First-principles data

Calculations on tetragonal Rb₂MoOF₅ [#107] with r2SCAN+U yield a Rb 4p PDOS per atom integrated over occupied states of 6.0, a VBM-referenced center of mass of the occupied Rb 4p partial DOS of -9.25 eV, a Mo 4d PDOS per atom integrated over occupied states of 3.3, a VBM-referenced center of mass of the occupied Mo 4d partial DOS of -4.62 eV, an O 2p PDOS per atom integrated over occupied states of 4.6 and a VBM-referenced center of mass of the occupied O 2p partial DOS of -3.26 eV.

With r2SCAN+rVV10, we obtain for Ba2SbAs [Cm] an As 4s PDOS per atom integrated over occupied states of 1.8, an arsenic 4s band centre (filled states only, Fermi level at zero) of -10.37 eV, an As 4p PDOS per atom integrated over occupied states of 4.5 and an arsenic 4p band centre (filled states only, Fermi level at zero) of -2.27 eV.

With r2SCAN, we obtain for hexagonal TbCuIn [#189] an In 5p PDOS per atom integrated over occupied states of 2.5 and an indium 5p band centre (filled states only, Fermi level at zero) of -2.44 eV.

Calculations on monoclinic LaThNi₂ [#11] with r2SCAN yield a Th 5f PDOS per atom integrated over occupied states of 0.6, a thorium 5f band centre (filled states only, Fermi level at zero) of -1.82 eV, a Ni 3d PDOS per atom integrated over occupied states of 8.8 and a nickel 3d band centre (filled states only, Fermi level at zero) of -2.13 eV.

With r2SCAN, we obtain for orthorhombic Sr₂Pd₃Ga₅ [#72] a Pd 4d PDOS per atom integrated over occupied states of 9.3, a palladium 4d band centre (filled states only, Fermi level at zero) of -3.36 eV, a Ga 4s PDOS per atom integrated over occupied states of 1.3, a gallium 4s band centre (filled states only, Fermi level at zero) of -6.27 eV, a Ga 4p PDOS per atom integrated over occupied states of 2.3 and a gallium 4p band centre (filled states only, Fermi level at zero) of -2.73 eV.

With r2SCAN+rVV10, we obtain for PaSe4Br6 [P-1] a Pa 6d PDOS per atom integrated over occupied states of 2.6, a Pa 5f PDOS per atom integrated over occupied states of 1.6, a VBM-referenced center of mass of the occupied Pa 5f partial DOS of -2.73 eV, a Se 4p PDOS per atom integrated over occupied states of 3.9, a Br 4p PDOS per atom integrated over occupied states of 5.2 and a VBM-referenced center of mass of the occupied Br 4p partial DOS of -3.09 eV.

With r2SCAN, we obtain for orthorhombic Sc₆Pt₅In [#65] an In 5p PDOS per atom integrated over occupied states of 2.7 and an indium 5p band centre (filled states only, Fermi level at zero) of -2.84 eV.

Calculations on orthorhombic MgF₂ [#60] with r2SCAN yield a F 2p PDOS per atom integrated over occupied states of 5.8 and a VBM-referenced center of mass of the occupied F 2p partial DOS of -1.42 eV.

With r2SCAN, we obtain for TlPm(SeO4)2 [C2/m] a Se 4p PDOS per atom integrated over occupied states of 1.4, a VBM-referenced center of mass of the occupied Se 4p partial DOS of -5.30 eV, an O 2p PDOS per atom integrated over occupied states of 4.8 and a VBM-referenced center of mass of the occupied O 2p partial DOS of -2.16 eV.

Calculations on LaY5Ag4 [P4/mmm] with r2SCAN yield a La 5d PDOS per atom integrated over occupied states of 2.5, a lanthanum 5d band centre (filled states only, Fermi level at zero) of -0.84 eV, a La 4f PDOS per atom integrated over occupied states of 0.1, a lanthanum 4f band centre (filled states only, Fermi level at zero) of -0.45 eV, an Y 4d PDOS per atom integrated over occupied states of 2.1 and an yttrium 4d band centre (filled states only, Fermi level at zero) of -1.65 eV.

Calculations on orthorhombic CaY₂Au₃In₃ [#38] with r2SCAN yield an Y 4d PDOS per atom integrated over occupied states of 2.1, an yttrium 4d band centre (filled states only, Fermi level at zero) of -2.44 eV, an Au 5d PDOS per atom integrated over occupied states of 9.6, a gold 5d band centre (filled states only, Fermi level at zero) of -5.08 eV, an In 5s PDOS per atom integrated over occupied states of 1.3 and an indium 5s band centre (filled states only, Fermi level at zero) of -5.77 eV.

Calculations on hexagonal La₆AuTe₂ [#189] with r2SCAN+rVV10 yield a Te 5s PDOS per atom integrated over occupied states of 1.6, a tellurium 5s band centre (filled states only, Fermi level at zero) of -12.10 eV, a Te 5p PDOS per atom integrated over occupied states of 4.2 and a tellurium 5p band centre (filled states only, Fermi level at zero) of -3.97 eV.

Calculations on palmierite-type Sr₃V₂O₈ with r2SCAN yield a V 3d PDOS per atom integrated over occupied states of 3.0, a VBM-referenced center of mass of the occupied V 3d partial DOS of -2.77 eV, an O 2p PDOS per atom integrated over occupied states of 5.0 and a VBM-referenced center of mass of the occupied O 2p partial DOS of -1.68 eV.

Calculations on monoclinic La₆Ru₂In [#12] with r2SCAN yield a La 5d PDOS per atom integrated over occupied states of 2.2, a lanthanum 5d band centre (filled states only, Fermi level at zero) of -1.59 eV, a La 4f PDOS per atom integrated over occupied states of 0.2, a lanthanum 4f band centre (filled states only, Fermi level at zero) of -1.44 eV, a Ru 4d PDOS per atom integrated over occupied states of 7.3 and a ruthenium 4d band centre (filled states only, Fermi level at zero) of -2.13 eV.

With r2SCAN, we obtain for orthorhombic Sr₂NiRh₂ [#64] a Ni 3d PDOS per atom integrated over occupied states of 8.8, a nickel 3d band centre (filled states only, Fermi level at zero) of -1.79 eV, a Rh 4d PDOS per atom integrated over occupied states of 8.7 and a rhodium 4d band centre (filled states only, Fermi level at zero) of -2.08 eV.

Calculations on trigonal Y₂AgAu₃ [#164] with r2SCAN yield an Y 4d PDOS per atom integrated over occupied states of 2.2, an yttrium 4d band centre (filled states only, Fermi level at zero) of -2.88 eV, an Ag 4d PDOS per atom integrated over occupied states of 9.8, a silver 4d band centre (filled states only, Fermi level at zero) of -4.64 eV, an Au 5d PDOS per atom integrated over occupied states of 9.6 and a gold 5d band centre (filled states only, Fermi level at zero) of -4.92 eV.

Calculations on triclinic SrCa₇Mn₆Ti₂O₂₃ [#1] with r2SCAN+U yield a Mn 3d PDOS per atom integrated over occupied states of 4.8, a manganese 3d band centre (filled states only, Fermi level at zero) of -4.73 eV, a Ti 3d PDOS per atom integrated over occupied states of 2.0, a titanium 3d band centre (filled states only, Fermi level at zero) of -4.56 eV, an O 2p PDOS per atom integrated over occupied states of 5.1 and an oxygen 2p band centre (filled states only, Fermi level at zero) of -3.49 eV.

Calculations on tetragonal Nd₂CdGe₂ [#127] with r2SCAN yield a Ge 4p PDOS per atom integrated over occupied states of 3.1 and a germanium 4p band centre (filled states only, Fermi level at zero) of -2.44 eV.

Calculations on monoclinic Hf₂Ti₃Bi₂ [#12] with r2SCAN yield a Bi 6p PDOS per atom integrated over occupied states of 3.7 and a bismuth 6p band centre (filled states only, Fermi level at zero) of -3.64 eV.

Calculations on trigonal TlMgUBr₆ [#163] with r2SCAN+U yield a Tl 6s PDOS per atom integrated over occupied states of 2.0, a VBM-referenced center of mass of the occupied Tl 6s partial DOS of -5.03 eV, a Tl 6p PDOS per atom integrated over occupied states of 0.7, a U 6d PDOS per atom integrated over occupied states of 1.7, a U 5f PDOS per atom integrated over occupied states of 3.2 and a VBM-referenced center of mass of the occupied U 5f partial DOS of -0.06 eV.

Calculations on hexagonal CsHg(NO₃)Cl₂ [#194] with r2SCAN yield a Cs 5p PDOS per atom integrated over occupied states of 6.0, a VBM-referenced center of mass of the occupied Cs 5p partial DOS of -6.24 eV, a Hg 5d PDOS per atom integrated over occupied states of 9.9, a VBM-referenced center of mass of the occupied Hg 5d partial DOS of -5.50 eV, a N 2p PDOS per atom integrated over occupied states of 1.8 and a VBM-referenced center of mass of the occupied N 2p partial DOS of -7.55 eV.

Calculations on orthorhombic TlLuMnSe₃ [#63] with r2SCAN+rVV10 yield a Tl 6s PDOS per atom integrated over occupied states of 1.9, a VBM-referenced center of mass of the occupied Tl 6s partial DOS of -4.50 eV, a Tl 6p PDOS per atom integrated over occupied states of 0.9, a Lu 5d PDOS per atom integrated over occupied states of 2.0, a Lu 4f PDOS per atom integrated over occupied states of 14 and a VBM-referenced center of mass of the occupied Lu 4f partial DOS of -4.55 eV.

With r2SCAN, we obtain for HfZr2NiCu2In3 [Amm2] a Cu 3d PDOS per atom integrated over occupied states of 9.6, a copper 3d band centre (filled states only, Fermi level at zero) of -3.41 eV, an In 5s PDOS per atom integrated over occupied states of 1.1, an indium 5s band centre (filled states only, Fermi level at zero) of -6.38 eV, an In 5p PDOS per atom integrated over occupied states of 2.6 and an indium 5p band centre (filled states only, Fermi level at zero) of -2.96 eV.

With r2SCAN+rVV10, we obtain for Rb2PaI4Br2 [C2/m] a Rb 4p PDOS per atom integrated over occupied states of 6.0, a VBM-referenced center of mass of the occupied Rb 4p partial DOS of -11.62 eV, a Pa 6d PDOS per atom integrated over occupied states of 2.4, a Pa 5f PDOS per atom integrated over occupied states of 1.9, a VBM-referenced center of mass of the occupied Pa 5f partial DOS of -1.07 eV and an I 5p PDOS per atom integrated over occupied states of 5.3.